Calculated properties

At the r2SCAN meta-GGA level, an O atom (bonded to 3 In and 1 Ga; 3.35 Å from the defect) at interstitial H (charge -1; as a hydroxyl; nearest metals Ga at 2.5 Å, In at 2.7 Å, In at 2.9 Å, In at 2.9 Å and Zn at 3.0 Å) in amorphous InGaZnO4 (remark: not checked against measurements; a learned potential made the glass; it may ionize in a larger cell; metals trap two of the electrons, and in HSE06 such forms are almost never as stable as charge +1; includes a lasting rearrangement of the glass; without the cell's charged background, about 0.2 eV higher per unit of positive charge; with the core hole its sign may differ) shows an initial-state oxygen 1s core-electron binding energy minus its mean value in the film without defects of 0.25 eV and an initial-state chemical shift of the O 1s XPS binding energy from the same atom's defect-free value of 0.28 eV.